Calculations on a neutral Pd-on-Co antisite defect (next to 11 Co and 1 Pd) in Co₈Pd [I4/mmm] (27-atom cell) with r2SCAN yield a density of states within about 0.4 eV of the Fermi energy of 0.803 states/eV per atom, a spin polarization near E_F of -70.04 % and a largest local magnetic moment (spin contribution) of 1.988 μ_B.

With PBEsol, we obtain for Rb2VSe5 [C2] (remark: not the ground state) a formation energy of -0.74 eV atom⁻¹.

Calculations on neutral H at an interstitial site in BaMnPF [P4/nmm] (32-atom cell) with PBEsol yield a density of states within about 0.4 eV of the Fermi energy of 0.563 states/eV per atom, a spin polarization near E_F of -53.43 %, a M_tot per cell of 9.059 μ_B and a largest local magnetic moment (spin contribution) of 1.501 μ_B.

Calculations on the (110) surface of wolframite-type FeMoO4 [P2/c] (10.7 Å film) with HSE06 (remark: doubtful: the run may have ended in a false, metastable or unconverged electronic or spin state) yield a largest local magnetic moment (spin contribution) of 4.115 μ_B.

Calculations on Sn2Ge3SiC2 [Pm] with HSE06 (remark: doubtful: it includes the strain energy of another functional's geometry) yield a formation energy of 0.65 eV atom⁻¹.

With r2SCAN, we obtain for MoNi₆Zn [P4/mmm] an atomic volume of 11.3 Å³ per atom.

With PBEsol, we obtain for a (010) film of CaInBr3 (about 14 Å thick, with Tl for the outermost In) a computed E_gap of 2.60 eV.

Calculations on a neutral vacant Cu site in MgYNiCu [F-43m] (32-atom cell) with HSE06 yield a density of states within about 0.4 eV of the Fermi energy of 0.546 states/eV per atom.

With HSE06, we obtain for CdHg₂ZnS₄ [I-42m] a computed E_g^dir of 1.361 eV.

With HSE06, we obtain for the (11-20) surface of RbCrSe2 [R3m] (7.6 Å film) a VBM depth below vacuum of 4.00 eV.

Calculations on Ga substituting for Ge in Mo₄AlGeC₂ [P-6m2] (1 in 4) with r2SCAN yield a length of lattice vector a of 3.069 angstrom, a unit-cell edge length c of 13.04 angstrom, an average distance from the impurity site to the 6 nearest atoms of 2.723 angstrom and a relative change in volume per atom of -0.109 %.

With SevenNet-l3i5 (machine-learned potential), we obtain for the (001) face of Mg₅Pt₆In [Immm] (18.8 Å film) a surface energy γ of 1.18 J/m2.

With r2SCAN, we obtain for In₃GaAs₄ [Pmm2] a length of lattice vector a of 4.237 angstrom, a unit-cell edge length b of 8.491 angstrom and a unit-cell edge length c of 5.996 angstrom.

Calculations on Cr₂GaSe₄ [Fd-3m] with LDA yield a density of states within about 0.4 eV of the Fermi energy of 0.346 states/eV per atom, a spin polarization near E_F of 23.95 % and a largest local magnetic moment (spin contribution) of 3.345 μ_B.

Calculations on Ca₃ZrPd₄ [P4/mmm] with HSE06 yield a density of states within about 0.4 eV of the Fermi energy of 0.395 states/eV per atom.

With r2SCAN+D4, we obtain for the (100) surface of CdHg2Zn2Se5 [I-4m2] (4.2 Å film) a VBM depth below vacuum of 5.59 eV.

Calculations on a neutral Si-on-Mn antisite defect (6-fold site) in YMn₄Si₂ [Cmmm] (28-atom cell) with r2SCAN (remark: doubtful) yield a spin polarization near E_F of -13.23 % and a largest local magnetic moment (spin contribution) of 2.835 μ_B.

With PBEsol, we obtain for the (010) face of Sn₂Ge₃SeTe₄ [Imm2] (12.0 Å film) a surface energy γ of 0.18 J/m2.

Calculations on a neutral vacant Pt site (4-fold site) in La₂MnPt₃As₄ [P-4m2] (30-atom cell) with vdW-DF-cx (remark: not the ground state) yield a density of states within about 0.4 eV of the Fermi energy of 0.507 states/eV per atom, a spin polarization near E_F of -30.93 %, a M_tot per cell of 10.75 μ_B and a largest local magnetic moment (spin contribution) of 3.537 μ_B.

Calculations on a (100) surface slab of Ba₂Cu₂O₃ (about 13 Å thick (on the ordered crystal's own axes)) with r2SCAN yield an electron affinity (EA) of 1.37 eV.

Calculations on Pt5Cu2Ga [Pbam] with PET-OMAD-S (machine-learned potential) yield an atomic volume of 14.0 Å³ per atom.

Calculations on S substituting for O (next to 2 B) in YBO2Se [Cmc21] (1 in 12) with mBEEF (remark: doubtful: it includes the strain energy of another functional's geometry) yield an energy of substitution of 4.22 eV.

Calculations on the (11-20) face of TaWMo₄Al₂ [R-3m] (11.1 Å film) with SOGGA (remark: doubtful: it includes the strain energy of another functional's geometry) yield a surface energy γ of 2.67 J/m2.

With PBEsol, we obtain for the (100) face of Pd₂AuAg₂In₂ [C2/m] (13.7 Å film) a surface energy γ of 1.13 J/m2.